DFT results

CoPd2Ni6 [C2/m, No. 12] by PBEsol => average Co-site bond length (12 nearest neighbors) 2.526 Å
Co6Cu3AlIn2 [C2/m, No. 12] by PBEsol => average Co-site bond length (12 nearest neighbors) 2.598 Å
Co2Fe5Pd3 [P2/m, No. 10] by PBEsol => average Co-site bond length (12 nearest neighbors) 2.570 Å
AlCo2Cu5 [C2/m] by PBEsol => average Co-site bond length (12 nearest neighbors) 2.521 Å